Calculations on CH<sub>3</sub>CH<sub>2</sub>CHC/Co(0001) with rev-vdW-DF2 yield a shortest bond from adsorbate C to surface Co of 1.87 Å and a longest C-C bond length within the adsorbate of 1.53 Å.